Calculated properties

Formula & Symmetry & System & Method & Remark & Result & experiment \\
\hline
AuCuPd$_6$ & P4/mmm & -2.4% [001] uniaxial strain & PBEsol & - & mean atomic volume 14 A^3/atom & - \\
C$_{12}$H$_{12}$Br$_4$CuN$_2$ & P$\bar{1}$ & (100) biaxial strain, ε$_∥$ = +1.6%, ε$_⊥$ = 0 & HSE06+D3(BJ) & doubtful: a missing or small moment may come from starting with too little spin, or none & mean density of states in a window of roughly ±0.4 eV centred on E$_F$ 0.074 states/eV per atom & - \\
O$_3$SnZn & R32 & - & r2SCAN & doubtful: it includes the strain energy of another functional's geometry & formation energy -1.7 eV atom⁻¹ & - \\
AsCrPt$_5$ & P4/mmm & - & PBEsol & - & net magnetization 0.5 μB/atom & - \\
Hf$_2$Se$_7$TeZr$_2$ & Pm & +0.75% [100] uniaxial strain & HSE06+D3 & - & longest Hf–neighbour distance in the first coordination sphere 2.875 angstrom; mean ε$_{trans}$ -0.129 % & - \\
CuNi$_3$Pt$_4$ & P4/mmm & +3% [001] uniaxial strain & GAM & - & mean density of states in a window of roughly ±0.2 eV centred on E$_F$ 1.374 states/eV per atom; spin polarisation in the vicinity of the Fermi level -69.84 %; largest single-site spin moment (m$_{max}$) 0.898 μB; energy difference ΔE with respect to the unstrained lattice 3.840 meV/atom; longitudinal stress in uniaxial tension (+) or compression (−) 3.013 GPa & - \\
Hf5C4O & R-3m & -1% uniaxial strain along [11-20] & PBEsol & - & mean atomic volume 12 A^3/atom & - \\
HfTiCr4 & Pmma & -3% uniaxial strain along [100] & r2SCAN & - & mean density of states in a window of roughly ±0.4 eV centred on E$_F$ 0.629 states/eV per atom; energy difference ΔE with respect to the unstrained lattice 8.141 meV/atom; longitudinal stress in uniaxial tension (+) or compression (−) -6.010 GPa & - \\
AuCo$_2$Sn$_4$ & R$\bar{3}$m & at a pressure of 2.5 GPa & HSE06 & - & mean density of states in a window of roughly ±0.2 eV centred on E$_F$ 0.337 states/eV per atom & - \\
AgGaS$_2$ & R$\bar{3}$m & - & PBEsol & - & polycrystalline shear modulus in the Voigt-Reuss-Hill approximation 17.10 GPa; Hill-averaged Young's modulus 47.60 GPa; C$_{11}$ 101.2 GPa; C$_{12}$ 37.04 GPa; C$_{13}$ 42.86 GPa & AgGaS2 (I-42d): shear modulus = 19 GPa, Young's modulus = 52 GPa \\
Ag2BiAsSe4 & Imma & at 1 GPa & SevenNet-l3i5 (machine-learned potential) & - & mean atomic volume 23 A^3/atom & - \\
Be$_2$S$_7$Zn$_5$ & R3m & (0001) plane strained biaxially by +1% & r2SCAN & - & mean atomic volume 18 A^3/atom & - \\
Ga5Al2Sb7 & I-4m2 & +2.4% uniaxial strain along [001], other dimensions held & HSE06 & - & calculated band-gap energy 0.9 eV & - \\
Cr$_2$FeO$_8$Sr & P$\bar{3}$m1 & - & PBEsol & - & transverse sound velocity v$_t$ of the polycrystalline aggregate 2.743 km/s; θ$_D$^el 380.2 K & - \\
AlPd$_3$ & Fm$\bar{3}$m & - & r2SCAN & - & mean density of states in a window of roughly ±0.2 eV centred on E$_F$ 0.362 states/eV per atom; mean Fermi speed 6.671 10⁵ m/s; relative energy E$_{rel}$ (reference: Pm$\bar{3}$m structure) 21.69 meV/atom & - \\
Ni5Cu4Sn2Sb & P3m1 & - & MACE-MPA-0 (machine-learned potential) & - & mean atomic volume 14 A^3/atom & - \\
MnNbSe$_3$ & P2$_1$/m & keeping the MnVSe$_3$ lattice & HISS & - & largest single-site spin moment (m$_{max}$) 4.123 μB & - \\
hexagonal Gd$_2$O$_3$ & P$\bar{3}$m1 & (10$\bar{1}$0) biaxial strain, ε$_∥$ = +1.5%, ε$_⊥$ = 0 & optB86b-vdW+U+SOC & - & net magnetization 2.8 μB/atom & - \\
Ba$_2$O$_8$SnTi$_2$ & C2/m & - & HSE06 & - & crystallographic density D$_x$ 5.247 g cm⁻³; mean nearest-neighbour distance 2.048 angstrom; cell length a 12.48 angstrom; lattice constant b 6.207 angstrom; c lattice constant 5.378 angstrom; angle β between the conventional lattice vectors a and c 110.3 ° & - \\
BaC$_2$MgN$_4$ & R$\bar{3}$m & - & HSE06 & - & calculated minimum direct band gap 3.693 eV & - \\
Ag$_2$Cl$_6$Ti & R$\bar{3}$ & - & HSE06+D3(BJ) & - & calculated minimum direct band gap 2.920 eV & - \\
AlB$_4$Ga & C2/m & - & PBEsol & - & mean atomic volume 9 A^3/atom & - \\
Ga2Al2NAs3 & P-4m2 & +1.5% biaxial strain in the (001) plane & N12-SX & - & calculated band-gap energy 1.4 eV & - \\
Al$_4$CoCuO$_8$ & F$\bar{4}$3m & - & HSE06 & - & calculated band-gap energy 0.0 eV & - \\
Br$_6$HfLi$_2$ & P$\bar{3}$1m & - & rev-vdW-DF2 & - & formation energy -1.8 eV atom⁻¹ & - \\
C$_5$RuSe$_5$ & C2/c & at a pressure of 8 GPa & rVV10 & - & calculated band-gap energy 0.3 eV & - \\
Sc2Ru4GaIn & P4/mmm & - & vdW-DF2 & - & mean density of states in a window of roughly ±0.2 eV centred on E$_F$ 1.262 states/eV per atom & - \\
CoIn$_2$ & Fddd & +0.75% [001] uniaxial strain & r2SCAN & doubtful: the average over energy may be far from the value at the Fermi level itself, and can even change the other way & mean density of states in a window of roughly ±0.4 eV centred on E$_F$ 0.864 states/eV per atom & - \\
FeMnPd$_2$ & I4/mmm & keeping the TiFePd$_2$ lattice & HSE06 & - & transverse sound velocity v$_t$ of the polycrystalline aggregate 2.313 km/s; θ$_D$^el 316.9 K & - \\
In$_2$Pb$_2$Po$_2$S$_3$ & P$\bar{3}$m1 & - & rVV10 & - & mean density of states in a window of roughly ±0.2 eV centred on E$_F$ 0.217 states/eV per atom & - \\
IrMn & P4/mmm & +1.5% biaxial strain in the (001) plane, other dimensions held & HISS & - & net magnetization 0.2 μB/atom & - \\
Nb3W & Immm & - & PBEsol & - & mean atomic volume 17 A^3/atom & - \\